Calculated properties

Crystal	System	Functional	Remark	log10 of the reverse reaction rate per site in s⁻¹ at unit coverages and 300 °C
H₂* + O* → OH* + H* over Mo(110) at an O precoverage of 10.7 per nm²	1.12 nm² cell	harmonic transition-state theory on optB88-vdW//rev-vdW-DF2	the same calculation in rev-vdW-DF2 missed its lab check on clean surfaces' barriers; the layer rearranges into a lower form than its reference; the layer has a lower arrangement that the search missed; the layer rearranges into a higher form than its reference, and a lower one may exist	0.4